| Formula | Symmetry | Functional | Result |
|---|---|---|---|
| Sc4SBr6 | Pbam | r2SCAN+rVV10 | average net Bader charge per Sc atom 1.62 e; average net Bader charge per S atom -1.99 e; average net Bader charge per Br atom -0.75 e |
| Sc2Co5SiB2 | P4/mbm | r2SCAN | average net Bader charge per Sc atom 1.53 e; average net Bader charge per Co atom -0.39 e; average net Bader charge per Si atom 0.03 e; average net Bader charge per B atom -0.57 e |
| FePaF6 | Immm | r2SCAN+U | average net Bader charge per Fe atom 1.65 e; average net Bader charge per Pa atom 2.93 e; average net Bader charge per F atom -0.76 e |
| NbMoS4 | P-6m2 | r2SCAN+rVV10 | average net Bader charge per Nb atom 1.69 e; average net Bader charge per Mo atom 1.34 e; average net Bader charge per S atom -0.76 e |
| Zr4Ta3 | P6/mmm | r2SCAN | average net Bader charge per Zr atom 0.68 e; average net Bader charge per Ta atom -0.90 e |
| LaPt3Sn | I4mm | r2SCAN | average net Bader charge per La atom 1.67 e; average net Bader charge per Pt atom -0.77 e; average net Bader charge per Sn atom 0.63 e |
| C18H20N2O4S2 | P-1 | r2SCAN+rVV10 | average net Bader charge per C atom 0.07 e; average net Bader charge per H atom 0.08 e; average net Bader charge per O atom -1.38 e; average net Bader charge per N atom -1.25 e; average net Bader charge per S atom 2.64 e |
| trinickel boride (Ni3B) | P2_1/m | r2SCAN | average net Bader charge per Ni atom 0.04 e; average net Bader charge per B atom -0.11 e |
| Sc5ZrGa6 | Cmmm | r2SCAN | average net Bader charge per Sc atom 1.36 e; average net Bader charge per Zr atom 0.99 e; average net Bader charge per Ga atom -1.30 e |
| Tl3Bi2ScS6 | C2/m | r2SCAN+rVV10 | average net Bader charge per Tl atom 0.61 e; average net Bader charge per Bi atom 1.37 e; average net Bader charge per Sc atom 1.87 e; average net Bader charge per S atom -1.07 e |
| ZrSiSb2 | Pm | r2SCAN | average net Bader charge per Zr atom 1.49 e; average net Bader charge per Si atom -0.33 e; average net Bader charge per Sb atom -0.58 e |
| La2Rh3PtIn2 | P3m1 | r2SCAN | average net Bader charge per La atom 1.51 e; average net Bader charge per Rh atom -0.86 e; average net Bader charge per Pt atom -1.19 e; average net Bader charge per In atom 0.37 e |